DFT results

## KMoO3 (Pm-3m), u: 3.5, j: 0.36, wavelength: 1064
PBEsol+DMFT results
intraband plasma frequency ω_p calculated within DMFT: 4.40 eV
DMFT screened plasma energy: 1.79 eV
Re ε (λ = 1064 nm, DMFT): -9
DMFT ε_2 at 1064 nm: 1.9